Calculated properties

Formula & Symmetry & System & Method & Remark & Result \\
\hline
YFe4As2 & P42/mnm & - & r2SCAN meta-GGA & - & density of states within about 0.4 eV of the Fermi energy 0.479 states/eV per atom; electron spin polarization in an energy window around EF -55.93 %; highest spin magnetic moment among all atomic sites 2.807 μ_B \\
rhombohedral OsKF6 & R-3 & (11-20) surface, d_slab = 3.8 Å & DFT (PBEsol) & - & ionization energy 6.78 eV \\
tetragonal AlAgGeSe4 & I-4 & substitutional As on the Se site, 1/20 substitution & HSE06 hybrid DFT & - & unit-cell edge length a 5.878 Å; unit-cell parameter c 10.43 Å; average distance from the impurity site to the 3 nearest atoms 2.493 Å; relative variation of the volume per atom 0.230 % \\
tetragonal AgLuTe2 & P-42_1m & (100) surface, d_slab = 10.3 Å & SevenNet-0 (machine-learned potential) & - & surface energy σ 0.35 J m⁻² \\
monoclinic HgCd4SeTe4 & Cm & (010) surface, d_slab = 9.1 Å & Stillinger-Weber (force field) & - & surface energy σ 0.57 J m⁻² \\
tetragonal BiYLa & I4/mmm & substitutional Zr on the La site, 1/10 substitution & r2SCAN meta-GGA & - & density of states within about 0.4 eV of the Fermi energy 0.893 states/eV per atom \\
IrSr2 & - & (110)-oriented slab, about 8 Å thick, with rhodium in place of the outermost iridium & HSE06 hybrid DFT & - & WF 2.80 eV \\
hexagonal GaNi2Y & P6_3/mmc & - & MACE-MPA-0 (machine-learned potential) & without LO-TO splitting & top zone-centre optical mode 230 cm⁻¹ \\